[MACE-MPA-0 (machine-learned potential)] YLuO3 in Pnma, +1.5% biaxial strain in the (100) plane: strain-induced change in total energy = 4.735 meV/atom, average of the two in-plane principal stresses (tension taken as positive) = 3.632 GPa
[Stillinger-Weber (force field)] ordered HgSe0.8Te0.2 in P3m1 (remark: without LO-TO splitting): top zone-centre optical mode = 214 cm^-1
[TPSSh] ZnPbMg2Te4 in Pm, +0.5% [100] uniaxial strain: calculated energy band gap = 1.23 eV
[r²SCAN+rVV10] W3NbS4Se4 in P-6m2, (0001) plane strained biaxially by -3%: density of states N(E) averaged over approximately E_F ± 0.4 eV = 0.253 states/eV per atom
[LDA (VWN)] Si3C2 in I-4m2: density of states N(E) averaged over approximately E_F ± 0.2 eV = 0.415 states/eV per atom
[DFT-PBEsol] Al5NiCo2 in R-3m, P = 4.5 GPa: relative volume variation = -3.555 %
[DFT (r2SCAN)] tantalum oxytribromide in Aem2: calculated minimum direct energy gap = 2.716 eV
[HISS] Mo2W3Ta3 in Immm, -2.4% [001] uniaxial strain: calculated energy band gap = 0.00 eV
[DFT (r2SCAN)] Zr4Ag3Au5 in I4mm: density of states N(E) averaged over approximately E_F ± 0.4 eV = 0.388 states/eV per atom
[rMS-RPBEl] AgLaCa in I4mm: heat of formation = -0.15 eV/atom
[DD-RSH-CAM] C4H10Cl2N6O4Zn in P2_1/c, P = 4 GPa: calculated minimum direct energy gap = 8.426 eV
[rVV10] CFN in Pmmn: density = 1.477 g/cm3, average nearest-neighbor distance = 1.200 angstrom, b lattice parameter = 4.436 angstrom, c = 5.348 angstrom, mean first-shell distance at the F site = 1.268 angstrom